Computed values

According to DFT (PBEsol), C at an interstitial site in BN (space group F-43m) (charge state -1, 1 unpaired electron) (remark: from a small supercell, whose images affect the defect strongly) has a shortest C–N interatomic distance of 1.31 angstrom, a bond-stretching force constant k between C and its nearest N neighbor of 57.3 eV/Å², an interatomic separation r(C-B) for the 2 B atoms closest to C of 1.46 angstrom and a longitudinal force constant Φ_L(C–B) for the 2 B atoms nearest to C of 31.7 eV/Å².